DFT results

## CaFe₁₂B₆ [#166]
DFT (r2SCAN) results
magnitude of the B quadrupole coupling constant: 0.901 MHz
maximum boron nuclear quadrupole resonance (NQR) frequency: 0.469 MHz

## KAu₂UI₈ [#2]
r2SCAN+rVV10 results
magnetic moment per atom: 0.00 μ_B/atom

## Ag₃IrF₆ [#14]
r2SCAN shifted to the HSE06 gap results
long-wavelength index of refraction: 1.80
ε_inf: 3.25
refractive index n (λ = 589 nm): 1.87
optical anisotropy Δn in the long-wavelength limit: 0.015
birefringence (λ = 589 nm): 0.044
E_onset (direct absorption, α = 1/μm): 2.63 eV

## InGaBr2 [P21/m]
r2SCAN+rVV10 shifted to the HSE06 gap results
index of refraction along c at a wavelength of 589 nm: 2.89
refractive index at 589 nm normal to the bc plane: 3.26
refractive index n along [010] at λ = 589 nm: 3.32

## Ag₈In₂Al [#12]
DFT (r2SCAN) results
λ at the reflectance dip: 460 nm
reflectivity at the dip: 58 %

## La₆Co₂Au [#71]
DFT (r2SCAN) results
ΔH_f: -0.20 eV per atom

## ScRhIrZn [Pmmm]
DFT (r2SCAN) results
bulk elastic modulus: 184 GPa

## AgSnAsTe₃ [#11]
r2SCAN+rVV10 results
As 4s PDOS per atom integrated over occupied states: 1.9
centre of gravity of the occupied As 4s states with respect to the top of the valence band: -10.75 eV
As 4p PDOS per atom integrated over occupied states: 3.0
centre of gravity of the occupied As 4p states with respect to the top of the valence band: -4.00 eV
Te 5s PDOS per atom integrated over occupied states: 1.8
centre of gravity of the occupied Te 5s states with respect to the top of the valence band: -11.08 eV

## In₁₂Sn₃Sb [#123]
DFT (r2SCAN) results
bandwidth of hyperbolic dispersion: 0.00 eV
interband ε_2 averaged over 800–2500 nm: 67

## NiGaO₃ [#2]
r2SCAN+U results
O 2p PDOS per atom integrated over occupied states: 5.0
centre of gravity of the occupied O 2p states with respect to the top of the valence band: -3.08 eV

## Ba2CaCu2CdO6 [P4/mmm]
DFT (r2SCAN) results
conduction-band density-of-states effective mass: 2.4 m₀
N_C (300 K): 9.2e+19 cm^-3
E(next same-spin CB) − E(lowest CB): 0.00 eV
hole effective mass m_h*: 0.48 m₀
m_h* (DOS): 2.7 m₀
hole effective density of states (Nv) at 300 K: 1.1e+20 cm^-3

## Rh₃Te₂ [#11]
DFT (r2SCAN) results
reflectivity for light of wavelength 450 nm: 54 %
reflectivity for light of wavelength 550 nm: 57 %
reflectivity for light of wavelength 633 nm: 59 %
reflectivity for light of wavelength 650 nm: 59 %

## MgZn₆Al₂ [#71]
DFT (r2SCAN) results
volume-normalized absorption cross section of a small nanosphere in water (400–700 nm): 5.6 μm²/μm³
volume-normalized absorption cross section of a small nanosphere in water (700–1350 nm): 1.6 μm²/μm³

## Mg6Ir5In [Cmmm]
DFT (r2SCAN) results
bandwidth of hyperbolic dispersion: 0.00 eV
interband ε_2 averaged over 800–2500 nm: 47

## CoO2 [Pbcn]
r2SCAN+U results
mean Co Bader volume: 6.7 Å^3
mean O Bader volume: 9.3 Å^3

## Li₃Y₃TiS₈ [#166]
DFT (r2SCAN) results
zz component of the Li electric-field-gradient tensor in its principal axis system: 0.019 ×10²¹ V/m²
electric field gradient asymmetry η at the lithium nucleus: 0.61
magnitude of the Li quadrupole coupling constant: 0.018 MHz
maximum lithium nuclear quadrupole resonance (NQR) frequency: 0.010 MHz
zz component of the Y electric-field-gradient tensor in its principal axis system: 2.99 ×10²¹ V/m²
electric field gradient asymmetry η at the yttrium nucleus: 0.13